* free-standing wurtzite (P6_3mc) AlN(10-10) slab with 6 cation layers, adsorbate-free (3 × 2) surface unit cell: r²SCAN+rVV10 (remark: not checked against measurements) specific surface energy (mean of both faces) 2.64 J/m2, relative energy (bulk P63mc wurtzite taken as zero) 423.8 meV per cation, absolute value of the vacuum-level discontinuity across the film 0.00 eV
* free-standing (010) slab of polar orthorhombic (Pca21) ZrO2 with 12 cation layers, polar axis [001], no adsorbates: PBEsol on r²SCAN+rVV10 geometries (remark: not checked against measurements) specific surface energy (mean of both faces) 1.71 J/m2, energy above the bulk monoclinic (P21/c) polymorph 290.7 meV per cation, parent bulk phase energy with the monoclinic (P21/c) bulk set to zero 52.3 meV per cation, absolute value of the vacuum-level discontinuity across the film 0.00 eV
* slab model of the tetragonal Hf0.5Zr0.5O2 (100) surface (P42/nmc, free-standing, 8 cation layers), orientation referred to a 3.6 Å × 3.6 Å × 5.2 Å cell, cation planes alternately Hf and Zr, 3 surface O replaced 1:1 with NH per 37 Å² on each face: one-shot HSE06 on r²SCAN+rVV10 orbitals and geometries (remark: not checked against measurements; it may have no barrier to the lower form; only metastable) specific surface energy (mean of both faces, relative to the crystal and free NH3 and H2O at 0 K) 2.60 J/m2, energy with respect to the bulk monoclinic (P21/c) phase and isolated NH3 and H2O molecules at 0 K 878.9 meV per cation
* MoSi2, (2 1 -1) facet, C11b structure, unreconstructed, vicinal to (110), lowest-energy edge termination in PBEsol at midway chemical potentials, whose least coordinated atom is Si with 5 neighbours, stoichiometric: LDA on rescaled PBEsol geometries (remark: not checked against measurements) specific surface energy 2.66 J/m2
* freestanding 10-cation-layer (010) slab cleaved from bulk C2/m β-Ga2O3, orientation referred to a 12.2 Å × 3.0 Å × 5.8 Å cell, in-plane strain ε_xx = ε_yy = -2%, uncovered faces: PBEsol on r²SCAN+rVV10 geometries (remark: not checked against measurements) specific surface energy (mean of both faces, relative to the equally strained crystal) 1.55 J/m2, energy relative to the bulk β (C2/m) phase without strain 347.3 meV per cation, energy of the equally strained crystal that it was cut from relative to the bulk β (C2/m) phase without strain 25.8 meV per cation, absolute value of the vacuum-level discontinuity across the film 0.00 eV
* CoSi2 [Fm-3m], (1 0 0) face, outer planes as cut: Co/Si2/Co/Si2 at depths of 0.0/1.3/2.7/4.0 Å: RPBE//rev-vdW-DF2 (remark: not checked against measurements) specific surface energy (at mid-range chemical potentials) 2.53 J/m2
* Pbcn GeO2 (001) slab model (α-PbO2 prototype, 3 cation layers, no substrate), pristine surface, indexed using lattice parameters 4.3, 5.3 and 4.8 Å: r²SCAN+rVV10 (remark: not checked against measurements; it may have no barrier to the lower form; only metastable) specific surface energy (mean of both faces) 1.92 J/m2, energy above the bulk P42/mnm rutile phase 1013.1 meV per cation, E − E_min (E_min: lowest energy found for this film) 140 meV per cation, absolute value of the vacuum-level discontinuity across the film 0.00 eV
* freestanding HfO2 membrane with (001) faces and 6 cation layers, derived from the monoclinic P21/c polymorph, 26 Å² surface cell with 1 O chemisorbed on each side of the slab in a peroxide configuration: LDA on r²SCAN+rVV10 geometries (remark: not checked against measurements) specific surface energy (mean of both faces, relative to the crystal and free O2 at 0 K) 1.74 J/m2, energy with respect to the bulk monoclinic (P21/c) phase and isolated O2 at 0 K 478.0 meV per cation, surface peroxide formation energy E_f per extra O atom (bare slab reference, O2 reservoir, negative if favorable) -0.403 eV, absolute value of the vacuum-level discontinuity across the film 0.00 eV
* a free-standing (100) film of 6 cation layers cut from rock salt (Fm-3m) GaN, bare: LDA on r²SCAN+rVV10 geometries (remark: not checked against measurements) specific surface energy (mean of both faces) 1.25 J/m2, relative energy (bulk P63mc wurtzite taken as zero) 1104.1 meV per cation, energy of the crystal that it was cut from relative to the bulk wurtzite (P63mc) phase 872.5 meV per cation, absolute value of the vacuum-level discontinuity across the film 0.00 eV
* SiTi [Pnma], (0 1 0) face, axes: 6.5 × 3.6 × 5.0 Å: r²SCAN+rVV10//rev-vdW-DF2 (remark: not checked against measurements) specific surface energy 2.24 J/m2
* CuAl2 [I4/mcm], (301) surface, outer planes as cut: Cu/Al/Al/Cu at depths of 0.0/0.4/0.5/0.9 Å, axes: 6.0 × 6.0 × 4.9 Å: rev-vdW-DF2 (remark: not checked against measurements) specific surface energy (at mid-range chemical potentials) 1.51 J/m2, specific surface energy (Al-poor limit) 1.50 J/m2, specific surface energy (Al-rich limit) 1.52 J/m2
* Mo5Si3 [I4/mcm], (100) surface, outer planes as cut: Mo2/Si2/Mo2/Mo2 at depths of 0.0/0.9/1.4/1.9 Å, axes: 9.7 × 9.7 × 4.9 Å: optB88-vdW//rev-vdW-DF2 (remark: not checked against measurements) specific surface energy (at mid-range chemical potentials) 2.96 J/m2
* RhSi [Pnma], (102) surface, outer planes as cut: Rh/Si/RhSi/Si at depths of 0.0/0.6/0.9/1.3 Å, axes: 5.6 × 3.1 × 6.4 Å: optB88-vdW//rev-vdW-DF2 (remark: not checked against measurements) specific surface energy 2.12 J/m2
* free-standing (01-11) film of 4 cation layers cut from hexagonal (P-3m1) La2O3, pristine surface, indexed using lattice parameters 3.9, 3.9 and 6.1 Å: PBEsol on r²SCAN+rVV10 geometries (remark: not checked against measurements) specific surface energy (mean of both faces) 0.72 J/m2, energy relative to the bulk hexagonal (P-3m1) phase 306.4 meV per cation, absolute value of the vacuum-level discontinuity across the film 0.00 eV
* Pt2Si [I4/mmm], (1 0 1) face, outer planes as cut: Pt/Si/Pt/Pt at depths of 0.0/0.8/1.7/3.3 Å, axes: 4.0 × 4.0 × 6.0 Å: RPBE//rev-vdW-DF2 (remark: not checked against measurements) specific surface energy 1.08 J/m2
* W [Im-3m], (7 5 0) face, off-cut from (110), not reconstructed: LDA on rescaled PBEsol geometries (remark: not checked against measurements) specific surface energy 3.94 J/m2; vs experiment: W (Im-3m): mean surface energy = 2.8 J/m² (crystal-vapor)